Simulation summary

HgGa4As4Se (space group R3m) by r²SCAN and r²SCAN+rVV10 -> static relative permittivity 16
aluminogermanate sodalite Al₃BrGe₃Na₄O₁₂ by r2SCAN meta-GGA -> static relative permittivity 5
monoclinic silver tetrachloroaurate (space group C2/c) by r²SCAN and r²SCAN+rVV10 -> static relative permittivity 7
hexagonal carborundum (space group P6₃mc) by r2SCAN meta-GGA -> static relative permittivity 10 [expt.: SiC (hexagonal (α), P63mc): static permittivity 10]
tetragonal Ga₂GeN₄Zn (space group I4̄2m) by r2SCAN meta-GGA -> static relative permittivity 10
SrCuIrO6 (space group C2) by r²SCAN and HSE06 -> static relative permittivity 13
triclinic Ca₄N₄Ti (space group P1̄) by r2SCAN meta-GGA -> static relative permittivity 16
hexagonal NaNbSe₂ (space group P6₃/mmc) by r2SCAN meta-GGA -> static relative permittivity 13